Computed values

Calculations on a B_C center in carbon in Fd3̄m, #227 (charge state -1) with r²SCAN yield a B–C interatomic distance (4 closest C neighbours) of 1.58 Å and a stretching force constant between boron and each of its 4 nearest carbon atoms of 15.9 eV/Å².